Calculated properties

bare alpha-Al₂O₃ (0001), intact adsorbed InCl3, surface coverage 0.73 nm⁻²; r2SCAN on r2SCAN+rVV10 geometries; ΔVL on adsorption with respect to the adsorbate-free substrate: 0.11 eV
3C-SiC in F4̄3m, cobalt interstitial, charge -1, defect conc. 1E20 cm-3, w/o free-carrier scattering; HSE06 (partly with r2SCAN force constants) + T-matrix and Boltzmann transport (remark: the same calculation in r2SCAN missed its lab check on dopants that give free carriers; the defect's scattering is probably a little low); mean phonon scattering rate at 2 THz due solely to defect-induced IFC changes: 0.057 ns⁻¹; mean phonon scattering rate at 3 THz due solely to defect-induced IFC changes: 0.32 ns⁻¹; mean phonon scattering rate at 4 THz due solely to defect-induced IFC changes: 1.1 ns⁻¹; mean phonon scattering rate at 6 THz due solely to defect-induced IFC changes: 7.0 ns⁻¹; mean phonon scattering rate at 8 THz due solely to defect-induced IFC changes: 35 ns⁻¹; mean phonon scattering rate at 12 THz due solely to defect-induced IFC changes: 42 ns⁻¹
SiO₂ on the polar planes of SiC (4H polytype, model 4), Si atom (bonded to 4 C at 1.87 to 1.92 Å; 2.9 Å from the defect's centre; 3.2 Å into the 4H-SiC from the interface at the Si face (0001) of 4H-SiC) at a regular C-C bond with added O (charge 0; 0.5 Å into the 4H-SiC from the interface at the Si face (0001) of 4H-SiC) in a stack; PBEsol ΔSCF on HSE06 geometries (remark: atoms' shifts narrowly missed their lab check; one small model of the interface; a bond of the stack has broken; the named bond stays whole, and another breaks; the frozen core made Si's shifts 12% too large in test molecules); XPS binding-energy shift of Si 2p from the same atom's defect-free value: 0.01 eV; initial-state Si 2p binding energy shift relative to the same atom in the defect-free structure: 0.01 eV; contribution of final-state screening to the silicon 2p XPS shift compared with the same atom without the defect: 0.00 eV
amorphous In2O3, O atom (bonded to 4 In at 2.11 to 2.44 Å), defect-free, quenched sample 5; r2SCAN with semicore states (remark: such values missed their lab check; a learned potential made the glass); ¹⁷O QCC (C_Q): -2.96 MHz
a-In–Ga–Zn–O with cation ratio In:Ga:Zn = 1:3:6, O atom (bonded to 4 Zn; 3.11 Å from the defect) at interstitial H (charge -1; as H on metal; nearest metals Zn at 1.7 Å, Zn at 1.7 Å, Ga at 2.9 Å, Zn at 3.1 Å and Ga at 3.4 Å); r²SCAN (remark: such values missed their lab check; a learned potential made the glass; usually not the lowest form at this charge); ¹⁷O QCC (C_Q): 2.32 MHz; quadrupolar asymmetry parameter η_Q: 0.35
monoclinic ZrO₂ in P2₁/c, oxygen-hafnium pair (Oᵢ–Hf_Zr), charge +1, spin 1/2, about C1 symmetry, nucleus: O with 1 Hf at 2.05 Å, 2 Zr at 2.09 to 2.15 Å and 1 O at 2.32 Å, 2.32 Å from the atom with the most spin; r2SCAN on HSE06 geometries (remark: this charge is never the stable one; in a test radical the isotropic part was over 25% off the all-electron value); a_iso(¹⁷O): -24.5 MHz; uniaxial hyperfine constant b of the oxygen-17 nucleus (A∥ = a + 2b): -17.8 MHz
a-InZnO (In:Zn = 1:2), O atom (of those within 4 Å) whose 1s level changes most at an O vacancy (charge +2); r2SCAN with a full core hole (remark: such values missed their lab check; a learned potential made the glass; some sites aren't minima in HSE06; some sites include a lasting rearrangement of the glass); O K-edge absorption onset averaged over the 10 sites bonded to 1 In and 3 Zn (0.25 Mb threshold, 1 eV broadening, calibrated to the measured ZnO peak): 531.64 eV; mean O K-edge absorption onset over the 5 sites bonded to 4 Zn (cross-section threshold 0.25 Mb, 1 eV broadening, calibrated to the measured ZnO peak): 531.78 eV; normalized first moment of the O K-edge absorption spectrum over 528–548 eV (1 eV broadening, calibrated to the measured ZnO peak, 31-site average): 538.37 eV; O K-edge XANES centroid energy (min. of 31 sites, range 528–548 eV, broadening 1 eV, calibrated to the expt. ZnO peak): 537.67 eV; centre of gravity of the oxygen K-edge X-ray absorption from 528 to 548 eV, with 1 eV broadening and the energy scale set by the measured ZnO peak, largest of 31 site values: 538.89 eV; 1σ spread of the O K-edge absorption centroid over 31 sites: 0.23 eV
gaseous AlMe(Me-amd), name: (N,N'-dimethylacetamidinato)(methyl)aluminium; G0W0@ωB97X-D3(BJ)//ωB97X-D3(BJ) (remark: not checked against measurements); binding energy of occupied level 13, counted from the highest, with levels of like energy grouped: 16.0 eV; binding energy of occupied level 14, counted from the highest, with levels of like energy grouped: 16.6 eV; binding energy of occupied level 15, counted from the highest, with levels of like energy grouped: 16.8 eV; binding energy of occupied level 16, counted from the highest, with levels of like energy grouped: 17.7 eV; binding energy of occupied level 17, counted from the highest, with levels of like energy grouped: 21.1 eV; binding energy of occupied level 18, counted from the highest, with levels of like energy grouped: 21.5 eV
cubic AlAs in F4̄3m, Al recoil, 10.9 eV transferred to an atom coordinated to 4 As, single event, 144 atoms per cell, 0 K, initial momentum along [0.27 -0.77 1], 48° off the direction to a bonded atom, Al lying 3.9 Å downrange at a lateral offset of 1.0 Å; r2SCAN molecular dynamics; recoil atom displacement after 405.04 fs: 4.83 Å
complex of Ti(CH₃)₃Cl with Al(CH₃)₂Cl formed when Ti(CH₃)₂Cl₂ and Al(CH₃)₃ exchange ligands in the gas phase, calculated as a singlet; ωB97X-D3(BJ); r(Al–Cl) for the bond made in the reaction: 2.26 Å; Al-Cl MBO (bond formed on reaction): 0.65
sp²-bonded amorphous BN with a single Sr interstitial, ensemble mean over amorphous models, lowest-energy site in each; PBEsol on r2SCAN geometries (remark: not checked against measurements; the glass is a bond-switching model; charge or spin leaves the guest in some cells; a charge between them is left out, as it didn't stay on the guest); charge-state transition level (0/+2) referenced to the VBM: 1.07 eV
amorphous In-Ga-Zn oxide (In:Ga:Zn = 2:3:1), O atom (neighbours Ga at 1.87 Å (which has 4 O), Ga at 1.88 Å (4 O), Ga at 1.92 Å (4 O); 2.9 Å from the defect) at an O vacancy (charge 0; the missing O was bonded to 1 In and 2 Ga; nearest metals Ga at 1.6 Å, In at 1.7 Å, Ga at 2.8 Å, Ga at 3.2 Å and Ga at 3.6 Å); r2SCAN ΔSCF (remark: not checked against measurements; a learned potential made the glass; includes a lasting rearrangement of the glass); core-electron binding energy shift ΔCEBE of O 1s from the O mean in the defect-free film: 1.25 eV
a-GaZnO (Ga:Zn = 1:2), Ga atom (bonded to 4 O; 3.93 Å from the defect) at an O vacancy holding two H (charge +2; as one H on metal and a hydroxyl; the missing O was bonded to 1 Ga and 3 Zn; nearest metals Ga at 1.7 Å, Zn at 2.3 Å, Zn at 2.8 Å, Zn at 3.0 Å and Zn at 3.4 Å); r²SCAN (remark: not checked against measurements; a learned potential made the glass; without the cell's charged background, about 0.2 eV higher per unit of positive charge; with the core hole its sign may differ); Ga 1s binding energy shift without final-state effects, relative to the Ga average in the defect-free film: 0.16 eV; initial-state ΔBE(Ga 1s) vs. the same atom without the defect: 0.07 eV
cubic HfN in Fm3̄m, shear plane (110), shear direction [11̄0], remaining stresses zero; PBEsol (remark: the same calculation in r2SCAN missed its lab check; in r2SCAN an instability sets in before the peak); ideal shear strength (first maximum of the true stress): 28.1 GPa
SiGe cluster model GeH₂(SiH₃)-H undergoing Ge-H oxidation by H₂SO₅ in water, one-step oxidation mechanism, with 3 additional explicit waters, etchant as a preformed complex at 1 M; ωB97M-V/SMD//B3LYP-D4 (remark: this method missed its lab check); reactant-complex free energy at 25 °C, referenced to the free reactants: 29.2 kJ/mol; ΔG of the product complex vs. separated reactants (25 °C): -366.0 kJ/mol
amorphous Ga-Zn oxide (Ga:Zn = 5:1), O atom (neighbours Ga at 1.89 Å (which has 5 O), Ga at 1.90 Å (5 O), Zn at 1.90 Å (5 O)), defect-free, quenched sample 2, 1 eV broadening, energy scale calibrated to ZnO's measured peak; r2SCAN with half a core hole (remark: such values missed their lab check; a learned potential made the glass); oxygen K-edge photoabsorption onset (defined by σ reaching 0.25 Mb): 532.23 eV; absorption-weighted mean photon energy ⟨E⟩ at the O K edge from 528 to 548 eV: 539.62 eV; O K-edge NEXAFS peak position (1st of 2): 534.7 eV; energy of the 2nd of 2 maxima in the oxygen K-edge X-ray absorption spectrum: 541.9 eV